First-principles data

According to r2SCAN meta-GGA, Sn diffusing by the vacancy mechanism in hexagonal Pd2Si in #189 (Pd-site substitutional–vacancy pair, vacancy also on the Pd site) has a tin Bader net charge in the minimum-energy state of 0.62 e, a local magnetic moment on Sn in the most stable configuration of 0 Bohr magnetons, a relaxation volume in the lowest-energy state of 9.0 Å3, a minimum Sn-Pd distance in the ground state of 2.63 Å and a minimum Sn-Si distance in the ground state of 2.85 Å. According to r2SCAN meta-GGA, substitutional Sn on the W site in amorphous W64B20N16 (sample mean, one value per site) (remark: a learned potential made the glass) has a net Bader charge of Sn of 0.46 e, a Bader volume of Sn of 15.4 Å3, a magnetic moment of Sn of 0 Bohr magnetons and a shortest Sn–X distance (X = any atom) of 2.34 Å.